Computed values

compound	system	theory	length of the defect's O-C bond [angstrom]
β-N₄Si₃	complex formed by an interstitial oxygen atom and a carbon-for-nitrogen substitution (Oᵢ–C_N), defect charge +1, Cs point symmetry	PBEsol at r2SCAN's lattice	1.246